compound	symmetry	functional	largest shear thickness coupling k2 [%]	largest clamped film e31f [C/m²]	largest harvesting figure [GPa]
MgZnF4	Pnc2	r2SCAN	0.7	0.18	0.57